crystal  space group  case  method  remark  result
NbZrN2  No. 187  with the lattice vectors of HfZrN2  DFT-PBEsol  -  average DOS within approximately ±0.2 eV of the Fermi level 0.493 states/eV per atom
Tl2BaPtO4  No. 119  with the lattice vectors of K2BaPtO4  OFR2  doubtful: a missing or small moment may come from starting with too little spin, or none  average DOS within approximately ±0.2 eV of the Fermi level 1.182 states/eV per atom
Cd2Pb  No. 225  with the lattice vectors of Mg2Pb  WC+SOC  -  average DOS within approximately ±0.2 eV of the Fermi level 0.265 states/eV per atom; ⟨vF⟩ 9.453 10⁵ m/s
Li2BaCd2Ge2  R-3m  +2% uniaxial strain along [1-100]  DFT-r2SCAN  -  average DOS within approximately ±0.2 eV of the Fermi level 0.211 states/eV per atom; energy difference ΔE with respect to the unstrained lattice 2.297 meV/atom; uniaxial stress (tension positive) 1.723 GPa
K2TaBr6  No. 225  +2.4% uniaxial strain parallel to [110]  r2SCAN+SOC  -  average DOS within approximately ±0.2 eV of the Fermi level 0.860 states/eV per atom
W3Pt  No. 223  with the lattice vectors of Nb3Pt  DFT-r2SCAN  -  average DOS within approximately ±0.2 eV of the Fermi level 0.985 states/eV per atom; VRH shear modulus G 72.08 GPa; Hill-averaged Young's modulus 193.7 GPa; second-order elastic constant C11 420.7 GPa; second-order elastic constant C12 98.68 GPa; second-order elastic constant C44 39.22 GPa
W4CuAgGa2  No. 6  biaxial ε∥ = -1.5%, (001) plane  r2SCAN+SOC  -  average DOS within approximately ±0.2 eV of the Fermi level 0.401 states/eV per atom
RuNi3Ag3Al  R3m  -  DFT-r2SCAN  -  average DOS within approximately ±0.2 eV of the Fermi level 0.569 states/eV per atom; spin polarization near the Fermi level -19.12 %; maximum local spin moment 1.727 Bohr magnetons
MnCu5As  No. 123  at p = 10 GPa  DFT-PBEsol  -  average DOS within approximately ±0.2 eV of the Fermi level 0.547 states/eV per atom; spin polarization near the Fermi level -29.11 %; maximum local spin moment 3.447 Bohr magnetons
RuAgCu2  No. 10  biaxial ε∥ = +3.6%, (001) plane  MS2  -  average DOS within approximately ±0.2 eV of the Fermi level 0.503 states/eV per atom; ⟨vF⟩ 4.557 10⁵ m/s
rock-salt ScN  -  biaxial ε∥ = +1.5%, (110) plane  TPSS  -  average DOS within approximately ±0.2 eV of the Fermi level 0.020 states/eV per atom
Ag3Cu5  P2/m  -  M06-SX  doubtful: the k-mesh, or the interpolation on it, may be too coarse  average DOS within approximately ±0.2 eV of the Fermi level 0.196 states/eV per atom
Sc6ZnTe2  P-62m  -  OFR2  -  average DOS within approximately ±0.2 eV of the Fermi level 1.121 states/eV per atom
Fe2AsI  No. 160  at p = 1.5 GPa  rev-vdW-DF2  -  average DOS within approximately ±0.2 eV of the Fermi level 0.881 states/eV per atom; ⟨vF⟩ 1.590 10⁵ m/s; spin polarization near the Fermi level 52.98 %; maximum local spin moment 2.013 Bohr magnetons
La2Ag3Ni  Pmm2  -  r2SCAN+rVV10  -  average DOS within approximately ±0.2 eV of the Fermi level 0.746 states/eV per atom
Sr2CoPd3Zn4  No. 115  -  MS-PBEl  -  average DOS within approximately ±0.2 eV of the Fermi level 0.459 states/eV per atom; spin polarization near the Fermi level -23.58 %; maximum local spin moment 1.700 Bohr magnetons
Co7Pt  No. 225  -  DFT-r2SCAN  -  average DOS within approximately ±0.2 eV of the Fermi level 0.820 states/eV per atom; spin polarization near the Fermi level -66.68 %; maximum local spin moment 1.982 Bohr magnetons
La2Ni4ZnGa3  No. 115  -  DFT-r2SCAN  -  average DOS within approximately ±0.2 eV of the Fermi level 0.775 states/eV per atom
Sr4Sn3Si  No. 25  +3% uniaxial strain parallel to [001]  TM  -  average DOS within approximately ±0.2 eV of the Fermi level 0.476 states/eV per atom
Hf5Bi4  No. 87  under biaxial strain of +1.6% in the (001) plane, other dimensions fixed  DFT-PBEsol  -  average DOS within approximately ±0.2 eV of the Fermi level 0.981 states/eV per atom; energy difference ΔE with respect to the unstrained lattice 5.470 meV/atom; direction-averaged in-plane stress σip (positive for tension) 2.126 GPa
InAl2C  No. 194  at p = 6 GPa  HSEsol  -  average DOS within approximately ±0.2 eV of the Fermi level 0.115 states/eV per atom
ZrIr6Al  No. 123  -  DFT-r2SCAN  -  average DOS within approximately ±0.2 eV of the Fermi level 0.807 states/eV per atom
BaAuP  No. 187  +1.5% [0001] uniaxial strain, lateral dimensions fixed  HLE17  -  average DOS within approximately ±0.2 eV of the Fermi level 0.033 states/eV per atom
Ru6CoCu  No. 200  -  DFT-r2SCAN  -  average DOS within approximately ±0.2 eV of the Fermi level 1.269 states/eV per atom; spin polarization near the Fermi level 7.11 %; maximum local spin moment 1.875 Bohr magnetons